{"compound": "near-interface C_O with added H in a-SiO2/a-InGaZnO4 (model 2)", "system": "depth in a-InGaZnO4 = 6.6 Å, relative to interface 1", "method": "r2SCAN", "remark": "one site in one model; one charge is only metastable; the glass itself may hold the carrier; the passivant doesn't stay bonded at the defect; includes a wider rearrangement of the stack; an unsure charge correction; its depth differs with its charge; the same calculation in HSE06 missed its lab check", "E(+7/-1) − EV, with EV of amorphous InGaZnO4 [eV]": 1.66}
{"compound": "substitutional tin (Sn_Ga) near the interface in an amorphous HfO2-on-InGaZnO4 stack, both layers amorphous", "system": "depth in a-InGaZnO4 = 1.2 Å, relative to interface 1", "method": "TASK", "remark": "one site in one model; one charge is only metastable; includes a wider rearrangement of the stack; an unsure charge correction; the same calculation in HSE06 missed its lab check", "E(+1/0) − EV, with EV of amorphous InGaZnO4 [eV]": 4.30}